Simulation summary

Compound, Symmetry, Method, Remark, ΔE_f [eV/atom]
hexagonal silver copper manganese oxide (AgCuMn2O4), No. 187, PBEsol, not the ground state, -1.13
cubic F3 H1 Li4, No. 221, r2SCAN+D4, -, -2.50
Ga8PAs6Sb, R3m, PBEsol, -, -0.28
Ta2W3C2N3, P3m1, PET-OMAD-S (machine-learned potential), -, -0.61